First-principles data

1. TiMnP in Pnma: DFT (PBE) ΔH$_f$ -1.03 eV per atom
2. Th$_2$LuH$_6$ in I4/mmm, no. 139: PET-MAD MLIP-predicted thermal pressure coefficient αK_T at room temperature 1.71 MPa/K
3. Al$_3$FeO$_6$ in R3, no. 146: r2SCAN+U (remark: the magnetic order is undecided) maximum local magnetic moment 3.95 μB, μ_0M_s 0.65 T, energetic preference for ferromagnetism over the lowest-lying alternative ordering 0.0 meV per magnetic atom
4. NaAsTe2 in Cc: r2SCAN meta-GGA D$_{calc}$ 4.47 g/cm³, E$_{hull}$ (compound itself excluded from the hull) 17 meV atom⁻¹, crystal binding energy relative to isolated atoms 2.56 eV per atom